rutile TiO2 (space group P42/mnm), interstitial Mg by HSE (remark: further charges may be stable) → zero-phonon line for hole capture in charge state +1 3.23 eV, reorganisation energy λ for hole capture by a centre of charge +1 0.85 eV, mean phonon energy ħω for hole capture at q = +1 82 meV, lower bound on the Huang–Rhys factor S for hole capture in charge state +1 10.3, classical NMP hole-capture barrier (initial charge state +1) 1.67 eV, peak emission energy Eem for hole capture at charge +1 (if radiative) 2.38 eV
2H-WSe2 (space group P6_3/mmc), substitutional tin impurity at the selenium site by HSE → zero-phonon line for electron capture in charge state 0 0.86 eV, lattice reorganization energy λ (e⁻ capture, initial q = 0) 0.13 eV, avg. phonon energy (e⁻ capture at q = 0) 16 meV, lower bound on the Huang–Rhys factor S for electron capture in charge state 0 8.4, classical barrier for nonradiative electron capture in the 0 charge state 0.98 eV, emission maximum assuming radiative electron capture by a center of charge 0 0.73 eV